Calculated properties

The (010) surface of PtPd5GeSi2 (Amm2) (11.2 Å film) was studied in GGA-PBEsol (remark: doubtful), where its work function equals 4.77 eV.
The (010) surface of HfVO4 (P21/c) (7.7 Å film) was studied in HSE, where its largest local spin magnetic moment μ_spin equals 1.584 Bohr magnetons.
CaAuPb2 (No. 129) was studied in GGA-PBEsol, where its computed band gap equals 0.00 eV.
Within r2SCAN+SOC, Sc4RhAu2Ag (10-10) (No. 166) (thickness t = 6.8 Å) is found to have a work function of 3.45 eV.
Within GGA-PBEsol, a platinum substitutional on silver (4-fold site) in Ag2SiS3 (No. 14) (dopant: Pt, 12.5%) (remark: doubtful: this method may have relaxed the cell to another structure than the given one) is found to have a largest local spin magnetic moment μ_spin of 0.146 Bohr magnetons.
MgScRhZn (No. 216) was studied in LDA (remark: doubtful: it includes the strain energy of another functional's geometry), where its ΔHf equals -0.52 eV atom⁻¹.
Within HSE, an antimony substitutional on calcium (site 2 of 3) in SrCa3Hf4O12 (No. 6) (1/6 substitution) is found to have a substitutional energy of 6.45 eV.
V2CdBr6 (No. 12) was studied in MGGAC, where its total magnetic moment per atom equals 0.67 μ_B/atom.
The (100) surface of Zr2Zn3 (Fdd2) (9.3 Å film) was studied in HSE, where its work function equals 3.70 eV.
A neutral Ni vacancy in VFe2Ni (P4/mmm) (32-atom cell) was studied in r²SCAN (remark: doubtful), where its density of electronic states g(E) within roughly 0.4 eV on either side of the Fermi level equals 0.596 states/eV per atom, its spin polarisation near the Fermi level equals -82.62 %, its cell spin magnetic moment equals 22.19 Bohr magnetons and its largest local spin magnetic moment μ_spin equals 2.509 Bohr magnetons.
Within GGA-PBEsol, RbK3Te2Br8I4 (No. 6) is found to have an average volume per atom of 36.5 Å³/atom.
A manganese substitutional on yttrium in Y2C3N6 (No. 12) (dopant: Mn, 12.5%) was studied in HSE, where its computed widest DOS gap near the Fermi level EF equals 1.994 eV, its computed energy gap between occupied and unoccupied states equals 1.334 eV, its cell spin magnetic moment equals 4 Bohr magnetons and its largest local spin magnetic moment μ_spin equals 3.792 Bohr magnetons.
Within r2SCAN+rVV10, Y4GeBiSe2 (No. 10) is found to have a density of electronic states g(E) within roughly 0.4 eV on either side of the Fermi level of 0.265 states/eV per atom.
Within BEEF-vdW, Ru3CoNi2 (010) (No. 8) (thickness t = 6.5 Å) is found to have a work function of 4.80 eV.
Within r²SCAN, a lanthanum substitutional on calcium (site 1 of 2) in Ca2Al3Si4 (No. 4) (1/8 substitution) is found to have a density of electronic states g(E) within roughly 0.4 eV on either side of the Fermi level of 0.344 states/eV per atom.
Within HSE, a sulfur substitutional on oxygen (site 1 of 3) in Y3O4Cl (No. 63) (1/16 substitution) is found to have an a-axis lattice constant of 4.022 Å, a lattice constant b of 11.80 Å, a c of 11.69 Å, a mean dopant-site bond length (CN = 3) of 2.645 Å and a lattice volume change on a per-atom basis of 2.400 %.
A neutral Te vacancy (site 3 of 3) in Cd7S3SeTe3 (R3m) (42-atom cell, from the pure elements) was studied in MACE-MPA-0+D3(BJ) (machine-learned potential), where its defect formation enthalpy ΔHf equals 2.12 eV.
The neutral manganese self-interstitial in FrMnO6At (No. 149) (27-atom host supercell) was studied in HSE (remark: not the ground state), where its computed widest DOS gap near the Fermi level EF equals 0.606 eV, its computed energy gap between occupied and unoccupied states equals 0.551 eV, its cell spin magnetic moment equals 12 Bohr magnetons and its largest local spin magnetic moment μ_spin equals 4.691 Bohr magnetons.
The (100) surface of Ca2HfO4 (Pbam) (8.5 Å film) was studied in r²SCAN, where its surface formation energy equals 1.60 J/m2.
Within r²SCAN, orthorhombic TiPd martensite (100) (thickness t = 13.6 Å) is found to have a density of electronic states g(E) within roughly 0.2 eV on either side of the Fermi level of 1.205 states/eV per atom.
Within GGA-PBEsol, Ca2AlF8 (No. 12) (remark: without LO-TO splitting) is found to have a top zone-centre optical mode of 604 cm^-1.
Sc2InN3 (001) (No. 63) (thickness t = 6.8 Å) was studied in HSE, where its mean NN distance equals 2.208 Å, its extent of the slab's atomic coordinates along the surface normal equals 4.612 Å and its shortest interatomic contact equals 2.171 Å.
Within r²SCAN, Pb substituting for Ga (site 1 of 5) in In3Ga5P2As6 (P1) (1 in 10) is found to have an a-axis lattice constant of 4.119 Å, a lattice constant b of 9.249 Å, a c of 10.91 Å, a mean dopant-site bond length (CN = 4) of 2.766 Å and a lattice volume change on a per-atom basis of 2.850 %.
Au4Ag7Sb (110) (No. 12) (thickness t = 11.2 Å) was studied in r2SCAN+D3(BJ), where its density of electronic states g(E) within roughly 0.2 eV on either side of the Fermi level equals 0.258 states/eV per atom.
Sc3Ag3Te4Se2 (No. 12) was studied in SCAN+rVV10, where its ScAgTe2–ScAgSe2 mixing energy (P-3m1 endmembers as reference) equals 6.228 meV/atom.
In substituting for Hg in CsCl-type CaHg (Pm-3m) (1 in 16) was studied in r²SCAN, where its substitutional energy equals 0.05 eV.
Mg5VRh6 (010) (No. 65) (thickness t = 6.5 Å) was studied in GGA-PBEsol, where its density of electronic states g(E) within roughly 0.2 eV on either side of the Fermi level equals 0.620 states/eV per atom.
Within r2SCAN+rVV10, a neutral magnesium vacancy defect in CaMg2S3 (No. 71) (30 atoms per supercell, pure elements as reference) is found to have a defect formation enthalpy ΔHf of 6.17 eV.
Within r²SCAN, LaCuCoP2 (100) (No. 119) (thickness t = 5.9 Å) is found to have a density of electronic states g(E) within roughly 0.2 eV on either side of the Fermi level of 0.409 states/eV per atom, a spin polarisation near the Fermi level of -22.80 % and a largest local spin magnetic moment μ_spin of 1.502 Bohr magnetons.
Al5P2As3 (No. 5) was studied in PET-MAD-S 1.6 (machine-learned potential), where its frequency of the lowest Γ-point optical mode (negative values denote imaginary frequencies) equals 126.5 cm^-1.
Within r²SCAN, the (11-20) surface of CdZn4S2Te3 (R3m) (6.2 Å film) is found to have a surface formation energy of 0.34 J/m2.
NbSi (No. 198) was studied in vdW-DF-cx, where its density of electronic states g(E) within roughly 0.2 eV on either side of the Fermi level equals 0.519 states/eV per atom.